MACE-MPA-0 (machine-learned potential) predicts that Zr2Al3Ge [Pmm2] has an energy of formation of -0.40 eV/atom. In experiments on CuI (F-43m), the formation enthalpy is -0.351 eV/atom (298.15 K). PET-MAD-S 1.6 (machine-learned potential) gives gamma-CuI [#216] an energy of formation of -0.31 eV/atom. r2SCAN gives MgIn2Se4 [#121] an energy of formation of -0.92 eV/atom. AM05 predicts that PdNiAuIn [#47] has an energy of formation of -0.23 eV/atom. MS-PBEl gives Ti2CoIr3 [R-3m] an energy of formation of -0.48 eV/atom. PBEsol predicts that Cs2SnTeO6 [R3] has an energy of formation of -1.53 eV/atom. PET-OMat-S (machine-learned potential) predicts that CoIn4 [#221] has an energy of formation of 0.05 eV/atom. SG4 gives ordered Cd0.875Zn0.125S [#156] an energy of formation of -0.57 eV/atom. HSE06 predicts that CoCu7 [#69] has an energy of formation of 0.00 eV/atom. rev-vdW-DF2 predicts that Ti2Pt2GeSi [#160] has an energy of formation of -0.89 eV/atom. rVV10 predicts that Ge6SSeTe4 [#156] has an energy of formation of -0.18 eV/atom. MACE-MPA-0 (machine-learned potential) gives AlB3N3Sb [#160] an energy of formation of -0.18 eV/atom.